1. monoclinic NiSi2P3 (space group #8), Cm site ordering: r²SCAN ρ 3.354 g/cm3, average nearest-neighbor distance 2.194 Å, unit-cell edge length a 6.255 Å, length of lattice vector b 10.86 Å, lattice constant c 6.408 Å, conventional unit cell angle β 109.1 °
2. AgInTeSe (space group Cc), P1 order with 67% unlike pairs: HSE ρ 5.730 g/cm3, average nearest-neighbor distance 2.677 Å
3. tetragonal Hg3Sn3S2Te4 (space group #99): GGA-PBEsol ρ 7.867 g/cm3, average nearest-neighbor distance 2.821 Å, unit-cell edge length a 4.252 Å, lattice constant c 17.89 Å, mean bond length between the Hg site and its 6 nearest neighbours 3.000 Å
4. orthorhombic niobium(IV) sulfide (space group #42): rev-vdW-DF2 ρ 4.478 g/cm3, average nearest-neighbor distance 2.477 Å, unit-cell edge length a 3.334 Å, length of lattice vector b 12.19 Å, lattice constant c 5.733 Å, mean bond length between the Nb site and its 6 nearest neighbours 2.477 Å [measured: NbS2 (phase not stated): density 4.6 g/cm³]
5. monoclinic MoSSe (space group #6): r²SCAN+rVV10 ρ 5.830 g/cm3, average nearest-neighbor distance 2.455 Å, unit-cell edge length a 5.869 Å, length of lattice vector b 3.244 Å, lattice constant c 12.39 Å, conventional unit cell angle β 92.36 °
6. orthorhombic TaNb5As6 (space group #38): r²SCAN ρ 8.628 g/cm3, average nearest-neighbor distance 2.625 Å, unit-cell edge length a 6.914 Å, length of lattice vector b 3.423 Å, lattice constant c 17.81 Å, mean bond length between the As site and its 6 nearest neighbours 2.626 Å
7. orthorhombic CdGePSb (space group #24): r²SCAN ρ 5.242 g/cm3, average nearest-neighbor distance 2.502 Å, unit-cell edge length a 5.962 Å, length of lattice vector b 6.162 Å, lattice constant c 11.65 Å, mean bond length between the Sb site and its 4 nearest neighbours 2.700 Å
8. tetragonal ScGa2AlN4 (space group #82): r²SCAN ρ 4.665 g/cm3, average nearest-neighbor distance 1.940 Å, unit-cell edge length a 4.563 Å, lattice constant c 9.143 Å, mean bond length between the Sc site and its 4 nearest neighbours 2.079 Å
9. trigonal LaGeTe3 (space group #162): r²SCAN+D3(BJ) ρ 5.347 g/cm3, average nearest-neighbor distance 2.694 Å, unit-cell edge length a 7.618 Å, lattice constant c 7.345 Å, mean bond length between the Ge site and its 4 nearest neighbours 2.554 Å
10. cubic CrCu2Pd (space group #225): GGA-PBEsol (remark: not the ground state) ρ 9.103 g/cm3, average nearest-neighbor distance 2.567 Å, unit-cell edge length a 5.928 Å, mean bond length between the Cu site and its 8 nearest neighbours 2.567 Å
11. CoNi7Si2 (space group I4/mmm): r²SCAN (remark: not the ground state) ρ 7.569 g/cm3, average nearest-neighbor distance 2.303 Å, unit-cell edge length a 3.597 Å, lattice constant c 17.83 Å, mean first-shell distance at the Ni site 2.439 Å
12. tetragonal TaVMoGa4 (space group #119): r²SCAN ρ 9.557 g/cm3, average nearest-neighbor distance 2.570 Å, unit-cell edge length a 6.385 Å, lattice constant c 5.172 Å, mean bond length between the Ta site and its 4 nearest neighbours 2.732 Å